Calculated properties

Compound, Space group, Case, Theory, Remark, Result
(100)-oriented Ga2Co2Sr surface, I4/mmm, 6.2 Å thick layer, DFT (LDA), doubtful: it includes the strain energy of another functional's geometry, γ_surf 1.59 J/m²
CdLiCsSe2, I-4m2, -, HSE12s, -, computed electronic band gap 2.79 eV
SnGeBi4Te8, -, "substitutional Sb on the Bi site (site 1 of 2) in a sheet, x_Sb = 25%", TASK, -, IP 4.97 eV
ZrTiI4, -, "Ta substituting for Zr in a sheet, 1 in 6", DFT-HSE06, doubtful, EA 3.37 eV
Mg2C3, C2/m, "substitutional Cd on the Mg site, 1 out of 24", AM05, doubtful: it includes the strain energy of another functional's geometry, substitutional energy 1.96 eV
(0001)-oriented Al2YbGe2 surface, P-3m1, 13.5 Å thick layer, MGGAC, 4f levels left out, EA 4.24 eV
(11-20)-oriented SnIn surface, P-6m2, 14.6 Å thick layer, rVV10, doubtful: it includes the strain energy of another functional's geometry, γ_surf 0.44 J/m²
Zr2NiZn3, P63/mmc, "W substituting for Zr, 1 in 12", DFT-PBEsol, -, electronic density of states near the Fermi level (within about 0.4 eV) 0.885 states/eV per atom
BaLaAuTe3, Cmcm, "Mg substituting for Au, 1 in 6", DFT-r2SCAN, -, lattice parameter a 4.583 Å; lattice parameter b 15.27 Å; cell parameter along the c axis 11.92 Å; average distance from the dopant site to its 4 nearest neighbors 2.774 Å; relative change in volume per atom 0.781 %
(001)-oriented ScNaGe2O6 pyroxene surface, -, 10.7 Å thick layer, DFT-PBEsol, -, IP 5.98 eV
SnGe2Si4, R3m, "neutral Si vacancy (site 5 of 8), 42-atom cell, μi = μi(pure element)", r2SCAN+SOC, doubtful: it includes the strain energy of another functional's geometry, formation energy 1.50 eV
Ga2PtZr2, P4/mbm, "substitutional vanadium on the Zr site, 1 out of 12", DFT-r2SCAN, doubtful, net spin magnetic moment per cell 1.462 μB
CuBa2Ge3, Fmmm, -, DFT-PBEsol, -, electronic density of states near the Fermi level (within about 0.4 eV) 0.383 states/eV per atom
Al2Ga5P4Sb3, Cm, "substitutional S on the Sb site (site 2 of 3), 1 out of 9", DFT-PBEsol, doubtful, substitutional energy -0.65 eV
8H-ZnS, P63mc, "I substituting for S (site 1 of 4), 1 in 32", r2SCAN+rVV10, -, substitutional energy 2.84 eV
Ga5InSb6, R3, "neutral Ga vacancy (site 2 of 3), 24-atom cell, μi = μi(pure element)", DFT-r2SCAN, -, formation energy 2.33 eV